| crystal | symmetry | case | method | remark | surface energy [J/m²] |
|---|---|---|---|---|---|
| trigonal CGaGeN (01-11) surface | P3m1 | - | DFT-r2SCAN | may be polar | 2.3 |
| NF3 | R3m | (11-23) surface | r2SCAN+rVV10 | - | 0.1 |
| tetragonal Cd2HgMgS4 (110) surface | I-42m | - | DFT-r2SCAN | - | 0.5 |
| LuCu6Ta7O22 | C2 | (11-1) surface | DFT-r2SCAN | - | 1.0 |